Calculated properties

Compound, Space group, System, Functional, Remark, E_surf [J m-2]
Sc5AlN6, C2/m, "(100) surface, 14.2 Å film", DFT-PBE, -, 2.6
HfOTe(11-20) surface, P3m1, 8.8 Å slab, DFT-r2SCAN, doubtful: it includes the strain energy of another functional's geometry, 0.3
GaSb(100) surface, I-4m2, 10.9 Å slab, PET-OMAD-S (machine-learned potential), -, 0.4
Ni2GeSi(100) surface, P21, 4.6 Å slab, DFT-r2SCAN, -, 0.7
Zn2MgCd3O6(10-10) surface, P31m, 15.2 Å slab, DFT (LDA), doubtful: it includes the strain energy of another functional's geometry, 1.0
CuNaO2(010) surface, C2/m, 6.9 Å slab, WC, doubtful: it includes the strain energy of another functional's geometry, 1.7
CoFeB2(010) surface, Pmc21, 3.9 Å slab, DFT-PBEsol, doubtful: it includes the strain energy of another functional's geometry, 3.6
LaBiS3, P3m1, "(11-20) surface, 9.2 Å film", MACE-MPA-0 (machine-learned potential), -, 0.3